{"formula": "Mo2SeSTe2", "case": "sheet", "xc": "LDA (VWN)", "remark": "doubtful: it includes the strain energy of another functional's geometry", "mixing enthalpy ΔH_mix with respect to MoSTe and MoSeTe in the same 2D structure [meV atom⁻¹]": -2.890}
{"formula": "ordered MoSe₀.₂₅S₀.₇₅Te", "case": "free-standing 2D crystal", "xc": "PBE", "remark": "doubtful: the cell and its end members may not have kept one structure", "mixing enthalpy ΔH_mix with respect to MoSTe and MoSeTe in the same 2D structure [meV atom⁻¹]": -2.084}
{"formula": "Mo₃SeS₂Te₃", "case": "free-standing 2D crystal", "xc": "PBEsol", "mixing enthalpy ΔH_mix with respect to MoSTe and MoSeTe in the same 2D structure [meV atom⁻¹]": 6.610}